First-principles data

| formula | space group | functional | remark | result |
|---|---|---|---|---|
| Ga2 N2 Nb1 Zr3 | P3m1 | SevenNet-0 (machine-learned potential) | - | G_Hill 44.17 GPa; E_VRH 120.6 GPa; elastic modulus C11 195.0 GPa; elastic modulus C12 108.8 GPa; elastic modulus C13 132.2 GPa; elastic modulus C33 210.5 GPa |
| As1 Mg2 Rb2 Sb1 | P4mm | PET-MAD-S 1.6 (machine-learned potential) | - | G_Hill 16.95 GPa; E_VRH 41.26 GPa; elastic modulus C11 59.00 GPa; elastic modulus C12 6.93 GPa; elastic modulus C13 13.31 GPa; elastic modulus C33 36.63 GPa |
| NaGaSnO4 | I-4 | DFT-LDA | doubtful: it relaxed to a cell whose proportions differ from the given one's by over 8% | G_Hill 16.29 GPa; E_VRH 43.07 GPa; elastic modulus C11 96.73 GPa; elastic modulus C12 37.06 GPa; elastic modulus C13 31.99 GPa |
| Ru7Rh2 | P-31m | MACE-MPA-0 (machine-learned potential) | - | G_Hill 200.9 GPa; E_VRH 498.9 GPa; elastic modulus C11 628.0 GPa; elastic modulus C12 192.5 GPa; elastic modulus C13 150.9 GPa; elastic modulus C33 650.9 GPa |